{"compound": "a-InGaZnO4 (cooling rate 3 K/ps)", "system": "Ga atom (bonded to 5 O at 1.88 to 2.08 Å), defect-free quenched configuration #1", "method": "DFT (r2SCAN)", "remark": "such values missed their lab check; a learned potential made the glass", "⁷¹Ga NMR quadrupolar coupling parameter C_Q [MHz]": -8.8, "η (EFG)": 0.70}